FeP4 (C2221), (010) surface, 10.1 Å film by r²SCAN+rVV10 => electron affinity 4.4 eV